{"formula": "monoclinic FeAsO4", "case": "Co at the Fe position (CoFe), substitution level 1/8", "xc": "HSE", "remark": "not the ground state", "calculated largest spacing between adjacent energy levels near the Fermi level [eV]": 3.022, "calculated E_LUMO − E_HOMO [eV]": 3.022, "net μ_spin per cell [Bohr magnetons]": 39, "highest spin moment of any atom [Bohr magnetons]": 4.096}
{"formula": "monoclinic MnCl4", "sg": "P2/c", "case": "neutral Cl interstitial (Cl_i), Cl-rich case, periodic cell with 30 atoms", "xc": "rVV10", "formation energy E_f [eV]": 0.8}